Computed values

According to LC-ωPBE-D3(BJ)/SMD//B3LYP-D4, the Ge-Ge bond scission of the Ge model cluster Ge(GeH3)2(OH)-GeH3 by HF in the presence of H3O⁺ in water (3 further explicit waters, etchant at 1 mol/L, its parts already together, associative path) (remark: this method missed its lab check; a structure keeps a stray imaginary mode) has an activation free energy ΔG‡ from the isolated reactants to TS1 at 25 °C (H transfer with formation of the Ge-F bond) of 19.2 kJ/mol.
According to HSE06, a substitutional Ti impurity at the Al site in 2H-AlN (charge 0, spin 1/2, about Cs symmetry, nucleus: Ti with 4 N at 1.96 to 2.06 Å, part of the defect and with the most spin) (remark: transition-metal guests' couplings missed their lab check; much of the isotropic part may be the PAW potential's error; the orbital term is left out, and may be large) has a ⁴⁷Ti isotropic hyperfine coupling constant of 36.4 MHz.
According to DD-r2SCAN, the H-Li pair (H_{i}–Li_{Ga}) in β-Ga2O3 (on the Ga site with 4 O neighbours at a mean 1.84 Å, net spin 1 μB at charge 0 and 0 μB at charge -1) (remark: such values missed their lab check) has a luminescence band width at 0 K for capture of an electron by the defect with charge 0 of 0.63 eV.
According to HSE06-D3(BJ)//r2SCAN+rVV10, the reaction GaCH3(g) → GaCH3* (adsorption of a growth species) on bare AlSb(110) surface (1.61 nm² cell) (remark: not checked against measurements) has an E_ads (negative for exothermic adsorption) of -1.89 eV.
At the r2SCAN+rVV10 level, a Si atom (bonded to 3 C and Cl) of intact adsorbed SiMe3Cl on pristine monoclinic HfO2(001) (coverage 0.95 per nm²) (remark: the surface is metastable, as it has a lower form; at best metastable, as a reacted form is lower; a bond of the surface opens) shows a smallest bonded Si–C distance of 1.84 angstrom, a maximum Si–C bond length of 1.85 angstrom, a length of the Si–Cl bond of 2.19 angstrom and a vertical offset Δz from the highest non-H atom of the pre-adsorption surface of 2.8 angstrom.
At the r²SCAN level, a substitutional vanadium impurity at the Al site in YAG (Al5O12Y3) (on the 16a site with 6 O neighbours at a mean 1.92 Å) shows a local magnetic moment on the V atom in charge state -1, within its PAW sphere of 2.58 Bohr magnetons.
According to rev-vdW-DF2, an ordered monolayer of the sulfonic acid C4H10O3S (R-SO3H → RSO3* + H*, R = butyl, H* on a surface anion) on rutile TiO2, clean (110) surface (remark: this kind of calculation missed its lab check; sensitive to the slab's thickness; at one density or more, not every molecule is bonded to the surface; at one density or more, protons moved, so the layer isn't quite the equation's product) has a packing density with the lowest energy per molecule among 2.61, 3.49 and 5.23 of 2.61 molecules/nm².
At the HSE06 level, Ga on Hf's site near the interface of amorphous HfO2 on amorphous InGaZn4O7 (1.0 Å into the amorphous HfO2 from interface 1, at a site bonded to 7 O) (remark: one site in one model; includes a wider rearrangement of the stack; involves a charge at which the stack's own anions bond to each other; not converged with the cell's size; this method missed its lab check) shows an E_t − E_v (+1/-1), a-InGaZn4O7 of 1.45 eV, a thermodynamic transition level (+1/-1), energy below the conduction band minimum of amorphous InGaZn4O7 of 1.02 eV, an E_t − E_v (+1/-1), a-HfO2 of 1.18 eV and a thermodynamic transition level (+1/-1), energy below the conduction band minimum of amorphous HfO2 of 4.37 eV.
At the PBE0-D3(BJ)//ωB97X-D3(BJ) level, the gas-phase protolysis WH2Br3 + H2 → WH3Br2 + HBr (remark: the same calculation in ωB97M-V missed its lab check on activation energies; the saddle lies below the separated products; strong spin-orbit coupling is left out) shows an enthalpic barrier at 298 K from infinitely separated reactants along the doublet reaction path of 96.6 kJ/mol.
According to LAK on r2SCAN geometries, a hydroxyl's H at interstitial H (charge -1; with two electrons trapped on metals) in amorphous In-Zn oxide (In:Zn = 5:1) (remark: such values missed their lab check, which had only other elements; a learned potential made the glass; most sites may ionize in a larger cell; some sites aren't minima in HSE06; most sites include a lasting rearrangement of the glass; most sites are probably less stable than at charge +1) has an avg. absolute ²H QCC (C_Q, 29 sites) of 0.212 MHz, a minimum magnitude of the ²H quadrupolar coupling constant C_Q over 29 sites of 0.096 MHz, a max abs(C_Q) for ²H over 29 sites of 0.284 MHz, a 1σ spread in the magnitude of C_Q(²H) across 29 sites of 0.054 MHz, an average absolute value of C_Q(²H) across the 7 O–H sites whose O has 2 In and 1 Zn bonded neighbors of 0.199 MHz and a ²H quadrupole coupling constant magnitude C_Q averaged over the 12 sites where the parent O is coordinated by 3 In of 0.225 MHz.
At the ωB97X-D3(BJ) level, the encounter complex in the gas-phase protolytic reaction of In(CH3)3 with PH3 yielding In(CH3)2(PH2) and CH4 (singlet) shows a relative entropy at 298 K and 1 bar (vs. separated reactants) of -141.8 J/(mol K) and a q_Hirshfeld (first reactant fragment) of -0.22 e.
According to r²SCAN, Ir diffusion by exchange with a vacancy in orthorhombic RhSi in Pnma (starting from Ir on Si's site and a vacancy of Si, whose lowest pair has Ir moved to Rh's site, axes b < a < c) (remark: this method missed its lab check; may not be converged with the cell's size) has a Q at fixed vacancy concentration of 0.18 eV.
At the r2SCAN on HSE06 geometries level, a substitutional Rh impurity at the Sn site in rutile O2Sn in P42/mnm (charge +1, spin 1, about D2h symmetry, nucleus: Rh with 6 O at 1.94 to 1.96 Å, part of the defect and with the most spin) shows a ∫(ρ↑ − ρ↓) dV over the atom's Voronoi cell of 1.070 electrons.
At the ωB97M-V/C-PCM//B3LYP-D4 level, Si–Si bond cleavage by water in the Si cluster model Si(OH)3-SiH2SiH3 in the aqueous phase (3 further explicit waters, in pure water, associative path) (remark: this method missed its lab check; the change with temperature is unreliable) shows a log10 of the pseudo-first-order Eyring rate constant per bond in s⁻¹ at 80 °C in pure water of -2.9 and a log10 of the pseudo-first-order Eyring rate constant per bond in s⁻¹ at 160 °C in pure water of -1.7.
According to r2SCAN+rVV10//rev-vdW-DF2, the reaction HCHO* → CH2* + O* on Ir(111) precovered with 7.8 Cl per nm² (1.03 nm² cell) (remark: the same calculation in rev-vdW-DF2 missed its lab check on clean surfaces' barriers; the barrier may be too high, as the path starts above the reactants' lowest state; the search may have missed a lower arrangement of the layer; a lower path, on which other bonds change too, may exist) has an energy of the activated complex relative to the reactant in the gas phase of 1.82 eV and an E_TS(covered) − E_TS(clean), both relative to the gas phase of 2.12 eV.
According to GGA-PBEsol, the band of the O-H stretch of OH bonded to Si (one mode per cell) at the reacting site before the step Mg-O-H* + HfCl4 → Mg-O-HfCl3* + HCl (earlier: MgCp2 binds at O-H and loses Cp as CpH, then H2O replaces the grafted group's Cp with OH, releasing CpH) on α-cristobalite SiO2(101) with a single-silanol density of 4.9 nm⁻² (1.6 nm² cell) (remark: other bonds also changed, which the equation doesn't show) has a mean length of the bonds involved in the stretch of 0.977 angstrom.